With HSE06-D3(BJ)//r2SCAN+rVV10, we obtain for the reaction O-H* + SiH(NMe2)3 → O-SiH(NMe2)2* + HNMe2 (first ligand exchange) on amorphous SiO2 with 4.1 OH per nm² (1.45 nm² cell) (remark: r2SCAN+rVV10 missed its lab check on barriers; a higher saddle may lie on the way; a lower path may exist; one patch of a glass that a learned potential made; the saddle covers only a later part of the step) an energy barrier measured from the adsorbed state of 0.71 eV, an apparent activation energy (TS relative to the separated reactants) of -0.62 eV, an activation energy of the reverse reaction starting from the adsorbed products of 0.66 eV and a maximum uphill energy along the full pathway through desorption, from any state to any later one of 0.71 eV.

With ωB97M-V//r2SCAN+rVV10, we obtain for the reaction Si-H* + PH2(tBu) → Si-PH(tBu)* + H2 (PH2(tBu) = (tert-butyl)phosphine) on Si(100)-(2×1):H with one H per dimer atom (slab cell with a surface area of 1.18 nm²) (remark: r2SCAN+rVV10 missed its lab check on barriers) a reaction barrier from the adsorbed state of 2.30 eV and an apparent barrier (transition state vs. separated reactants) of 1.87 eV.

With r2SCAN+rVV10, we obtain for the etch step (*Ge)(*GeH)(*Si)Si(OH) + H2O(g) → (*Ge)(*GeH)Si(OH)2 + *SiH (H2O breaking the Si-Si back bond) on Si0.5Ge0.5(100), with OH on each dimer's Si and H on its Ge, on alternate sides of the row (at the Si that starts bonded to O at 1.66, Si at 2.36, Ge at 2.40 and Ge at 2.47 Å, whose 2.36 Å bond breaks, 1.22 nm² cell) (remark: this method missed its lab check on barriers; one random arrangement of the alloy) an activation energy E<sub>a</sub> with respect to the adsorbed reactant state of 1.68 eV, an E(TS) − E(separated reactants) of 0.99 eV and a back-reaction barrier of 1.64 eV.